First-principles data

With DFT-r2SCAN, we obtain for Cd2SeS (space group P-4m2) (2 + 2 superlattice) a volume per atom of 27.1 Å^3/atom.
With DFT-HSE06, we obtain for rhombohedral Zr$_2$VRe (space group R-3m, rhombohedral) a volume per atom of 18.4 Å^3/atom.
Calculations on orthorhombic Sr$_2$Ru$_2$NiIrAs$_4$ (space group C222, orthorhombic) ((010) in-plane biaxial strain of -2.4%) with r2SCAN+SOC yield an electronic density of states near the Fermi level (within about 0.2 eV) of 0.476 states/eV per atom, a strain energy of 11.34 meV atom⁻¹ and a ⟨σ$_∥$⟩ (tension positive) of -4.011 GPa.
With HSE06+BSE, we obtain for tetragonal PbSiO$_4$ (space group I-4, tetragonal) a binding energy E$_b$ of the lowest-energy direct exciton of 1.591 eV and an energy of the first bright exciton of 2.454 eV.
With DFT-HSE06, we obtain for tetragonal BaNi$_2$P$_4$ (remark: doubtful: it includes the strain energy of another functional's geometry) an E$_f$ of -0.72 eV atom⁻¹.
Calculations on TiCu2 (space group P6/mmm) with BEEF-vdW yield a volume per atom of 13.6 Å^3/atom.
With r2SCAN+D3(BJ), we obtain for 1T-SiTe$_2$ (+1% [11-20] uniaxial strain) an average electron speed at the Fermi level of 5.084 10⁵ m/s, a strain energy of 0.362 meV atom⁻¹ and a tension-positive uniaxial stress of 0.415 GPa.
With PET-OMat-S (machine-learned potential), we obtain for HfSeH2 (space group I4mm) a volume per atom of 12.9 Å^3/atom.
With B3PW91, we obtain for trigonal Al$_2$WO$_6$ (space group P-31m, trigonal) (at 10 gigapascals) a calculated electronic band gap of 4.22 eV.
Calculations on orthorhombic Lu$_2$SSe$_2$ (space group Immm, orthorhombic) with mTASK yield a m$_e$* of 0.42 m0.
With DFT-r2SCAN, we obtain for tetragonal ordered In$_{0.5}$Al$_{0.5}$Ge (space group P4/mmm, tetragonal) a frequency of the lowest Γ-point optical mode (negative values denote imaginary frequencies) of 36.80 cm-1.
Calculations on rhombohedral ZrSi$_3$Ge$_4$ (space group R3m, rhombohedral) with HSE12s+SOC yield a calculated direct gap E$_g$,dir of 0.928 eV.
Calculations on Pb3CdSe4 (space group C2/m) with PET-OMAD-S (machine-learned potential) yield a K$_0$ of 52 GPa.
Calculations on rhombohedral Hf$_3$S$_3$Se$_2$Te (space group R3, rhombohedral) with rVV10 yield a K$_0$ of 35 GPa.
Calculations on monoclinic GeSi$_3$C$_3$Sn (space group Cm, monoclinic) ((010) in-plane biaxial strain of +0.5%) with DFT-HSE06 yield a calculated electronic band gap of 0.63 eV.
Calculations on rhombohedral Mo$_2$Ru$_4$CuAl (space group R-3m, rhombohedral) with DFT-HSE06 yield an electronic density of states near the Fermi level (within about 0.2 eV) of 0.105 states/eV per atom.